DFT results

At the r2SCAN+U+rVV10 level, triclinic RbAg₂CrCl₈ in P1̄ shows a m_e* of 12.00 m_0.
According to r2SCAN meta-GGA, tetragonal Y₈Ge₅P in I4̄ has a D(E_F) of 0.76 per eV per atom.
At the r2SCAN meta-GGA level, orthorhombic ZrFe₂SiC in Cmcm shows a slope of ln(magnetic moment) vs. ln(volume) of 1.81 and a bulk modulus under hydrostatic loading of 177 GPa.
According to r2SCAN meta-GGA, Ti12SnSb3 in Pmmm has a Sb 5s orbital occupancy per atom of 1.5, a Sb 5s-band center vs. E_F (occupied states) of -10.64 eV, a Sb 5p orbital occupancy per atom of 3.8 and a Sb 5p-band center vs. E_F (occupied states) of -4.09 eV.
According to r2SCAN meta-GGA, tetragonal SrPd₂Al₂ in P4/nmm has a small-sphere absorption in water over the 400–700 nm range of 37 μm²/μm³ and a small-sphere absorption in water over the 700–1350 nm range of 3.6 μm²/μm³.
According to r2SCAN+rVV10, LaO(NO3) in Pcca has a density-of-states mass m_d* for holes of 5.1 m_0, a valence-band effective DOS at 300 K of 2.9e+20 per cm³ and an E(VB) − E(VB−1) of 0.00 eV.
At the r2SCAN meta-GGA level, monoclinic LaGaGe₂O₇ in P2₁/c shows a distance between the nearest germanium and oxygen atoms of 1.71 Å, a distance between the nearest gallium and oxygen atoms of 1.85 Å and a distance between the nearest lanthanum and oxygen atoms of 2.40 Å.
At the r2SCAN meta-GGA level, orthorhombic ScZrAg in Cmcm shows a Sc 3d orbital occupancy per atom of 1.8, a Sc 3d-band center vs. E_F (occupied states) of -1.39 eV, a Zr 4d orbital occupancy per atom of 3.2, a Zr 4d-band center vs. E_F (occupied states) of -1.36 eV, an Ag 4d orbital occupancy per atom of 9.7 and an Ag 4d-band center vs. E_F (occupied states) of -5.24 eV.